Computed values

| compound | system | method | remark | result |
|---|---|---|---|---|
| reaction SiH3OC(CH3)(CHC(CH3)(O))* → SiH2OC(CH3)(CHC(CH3)(O))* + H* on Sc/Si-terminated ScSi(010) (axes c < a < b) | - | optB88-vdW//rev-vdW-DF2 | not checked against measurements; the program warned about an electronic state; a lower, chelated state may have been missed | reaction energy (each species adsorbed separately) -0.24 eV |
| O vacancy near the nitrided SiO2/4H-SiC interface (polar faces) | 1.5 Å inside amorphous SiO2 from interface 2 between nitrided SiO2 and the (000-1) C face of 4H-SiC, 2-fold Si-coordinated site | HSE06 | one site in one model; a metastable level; this method missed its lab check | transition level above valence band of 4H-SiC (+2/+1) 0.77 eV; transition level below conduction band of 4H-SiC (+2/+1) 2.37 eV; transition level above valence band of amorphous SiO2 (+2/+1) 3.05 eV; transition level below conduction band of amorphous SiO2 (+2/+1) 4.42 eV; transition level above valence band of 4H-SiC (+1/0) 0.47 eV; transition level below conduction band of 4H-SiC (+1/0) 2.66 eV |
| formation of [NbOF4(OH)]²⁻(aq) and H⁺(aq) from [NbOF4(H2O)]⁻(aq) | - | PBE0-D3(BJ)/SMD//B3LYP-D4 with no outer waters and a literature proton hydration energy | the same calculation in ωB97M-V/SMD missed its lab check; the method's mean absolute error on like measurements is 4.1 log units | pKa at 25 °C 11.8 |
| hydroxylated monoclinic HfO2 (-111) facet with 2.3 terminal OH and 2.3 μ-OH groups per nm² | surface Hf atom (bonded to 6 O, and to N of the adsorbate; 1.7 Å below the adsorbate-free surface's top heavy atom; one of 2 alike) beside the adsorbed product of the step O-H* + Hf(NEt2)4 → O-Hf(NEt2)3* + HNEt2, adsorption density 0.76 nm⁻² | r²SCAN ΔSCF on r²SCAN+rVV10 geometries | its lab check passed, but had no case like this; the product may have lower forms; less sure for a transition metal in a compound | core-level Hf 4f7/2 binding-energy shift (relative to the substrate's own line) 0.02 eV; initial-state part of the Hf 4f7/2 shift (relative to the substrate's own line) 0.08 eV; final-state (screening) part of the Hf 4f7/2 shift (relative to the substrate's own line) -0.06 eV |
| dissociative (e,2e) reaction of gas-phase TaCl4Br leading to neutral TaCl4 and the Br⁺ ion | - | PBE0-D3(BJ)//ωB97X-D3(BJ) | not checked against measurements | thermochemical threshold energy at 0 K 14.72 eV |
| gaseous Hf(iPr)(OMe)3 | name: isopropyltrimethoxohafnium | ωB97M-V without VV10//ωB97X-D3(BJ) | not checked against measurements | mean static electronic polarizability 19.9 Å³ |
| bare Cu(111) surface | ordered monolayer of the phosphonic acid C6H7O3P (R-PO(OH)2 → RPO3H* + ½ H2, R = phenyl), 3.64 molecules/nm², 1 per cell | rev-vdW-DF2 | not checked against measurements | reaction energy per molecule (from the uncoated surface and the gas, negative if favourable) -1.62 eV; reaction energy per area (from the uncoated surface and the gas, negative if favourable) -5.9 eV/nm²; work function of the uncoated surface 5.07 eV |
| InGaZnO4 (amorphous, low density, 4.75 g/cm³) | O atom (bonded to 3 In; 3.60 Å from the defect) at interstitial H (charge -1; as a hydroxyl; nearest metals Zn at 2.4 Å, In at 2.5 Å, Zn at 2.5 Å, Zn at 2.9 Å and Ga at 3.1 Å) | r2SCAN | not checked against measurements; a learned potential made the glass; metals trap two of the electrons, and in HSE06 such forms are almost never as stable as charge +1; without the cell's charged background, about 0.2 eV higher per unit of positive charge; with the core hole its sign may differ | initial-state O 1s binding-energy shift (relative to its element's mean in the defect-free film) -0.02 eV; initial-state O 1s binding-energy shift (relative to the same atom without the defect) 0.05 eV |